DFT results

With PET-OMAD-S (machine-learned potential), we obtain for Al2AsGa3NP3 [C222_1, orthorhombic] a GH of 43.88 GPa, a Young's modulus (Voigt–Reuss–Hill average) of 113.2 GPa, a largest normal-mode wavenumber at the simulation cell's Brillouin-zone center of 588.8 cm^-1, an enthalpy of mixing ΔH_mix from the I-4m2 end members Ga3Al2N2P3 and Ga3Al2As2P3 of -21.60 meV atom⁻¹, a Voigt-Reuss-Hill Poisson ratio ν_VRH of 0.290 and a Vickers hardness HV from an empirical formula of 6.626 GPa.

With MEAM (force field), we obtain for Fe5MnNi6 [C2/m, monoclinic] a GH of 54.21 GPa, a Young's modulus (Voigt–Reuss–Hill average) of 147.5 GPa, a Voigt-Reuss-Hill Poisson ratio ν_VRH of 0.361, an aggregate compressional wave velocity VP of 5.499 km s⁻¹, a vt (polycrystal) of 2.566 km s⁻¹ and a ΘD (elastic) of 380.7 K.

With PET-MAD-S 1.6+D3(BJ) (machine-learned potential), we obtain for RaSnF6 [R-3] a GH of 22.01 GPa, a Young's modulus (Voigt–Reuss–Hill average) of 56.97 GPa, an elastic constant C11 of 87.72 GPa, an elastic constant C12 of 26.73 GPa, an elastic constant C13 of 19.22 GPa and an elastic constant C33 of 110.1 GPa.

With MACE-MPA-0 (machine-learned potential), we obtain for Ta2NbO6 [P42/mnm] a GH of 75.60 GPa, a Young's modulus (Voigt–Reuss–Hill average) of 203.9 GPa, an elastic constant C11 of 302.8 GPa, an elastic constant C12 of 219.2 GPa, an elastic constant C13 of 166.3 GPa and an elastic constant C33 of 310.9 GPa.